DFT results

1. B2H6 (P21/c): CCSD(T) on pairs of molecules (with Hartree-Fock, MP2 and D4 for the rest) CCSD(T) lattice energy 22.9 kJ mol⁻¹
2. rhombohedral trifluorosilane (R3m, #160): CCSD(T) on pairs of molecules (with Hartree-Fock, MP2 and D4 for the rest) CCSD(T) lattice energy 28.7 kJ mol⁻¹